Computed values

Q: What does GGA-PBE give for monoclinic strontium ruthenium zinc oxide (Sr6Ru2ZnO12) (space group #12) ((001) plane strained biaxially by +1.5%)?
A: The mean atomic volume is 14.4 Å^3/atom.

Q: What does rev-vdW-DF2 give for Bi2Te3-type indium sesquitelluride (space group #166) (remark: doubtful: it includes the strain energy of another functional's geometry)?
A: The E_form is -0.24 eV/atom.
When In2Te3 (F-43m) is measured, the formation enthalpy is -45.8 kcal/mol (298 K).

Task: estimate the r²SCAN result for orthorhombic dicalcium silicide (-3% strain applied along the [010] axis).
Answer: mean atomic volume 27.3 Å^3/atom

Q: What does GFN1-xTB (tight binding) give for orthorhombic C1 Ge1 Si2 (space group #31) (remark: doubtful: it relaxed to a cell whose proportions differ from the given one's by over 8%)?
A: The mean atomic volume is 16.3 Å^3/atom.

Q: What does GGA-PBEsol give for Ge3TiO8 (space group P-43m)?
A: The mean atomic volume is 9.2 Å^3/atom.

Q: What does GGA-PBEsol give for rhombohedral sodium chloride (Na2Cl3) (space group #167) (remark: doubtful: it includes the strain energy of another functional's geometry)?
A: The E_form is -1.22 eV/atom.

Task: estimate the LDA result for hexagonal indium gallium aluminum oxide (In2GaAlO6) (space group #187) (-0.8% strain applied along the [0001] axis).
Answer: computed E_g (direct) 1.847 eV

Task: estimate the r²SCAN result for trigonal C1 Nb4 P3 (space group #156).
Answer: density of states within about 0.4 eV of the Fermi energy 0.467 states/eV per atom

Task: estimate the GGA-PBE result for rhombohedral lithium bismuth selenide (LiBiSe3) (space group #167).
Answer: mean atomic volume 25.9 Å^3/atom

Q: What does PBE+D3 give for cubic As3 In4 Sb1 (space group #215) (remark: doubtful: the k-mesh, or the interpolation on it, may be too coarse)?
A: The theoretical Vickers hardness (H_v, empirical model) is 3.002 GPa, the polycrystalline longitudinal sound velocity is 3.719 km s⁻¹, the v_t (polycrystal) is 1.915 km s⁻¹ and the θ_D from elastic constants is 203.6 K.

Task: estimate the r²SCAN result for monoclinic Cd1 Ge1 Li2 O4 (space group #12).
Answer: average electron effective mass 0.38 mₑ

Q: What does GGA-PBEsol give for ThGeO4 (space group I41/a) (-0.75% biaxial strain in the (001) plane) (remark: doubtful)?
A: The directional harmonic mean hole mass ⟨1/m_h*⟩⁻¹ is 1.536 mₑ.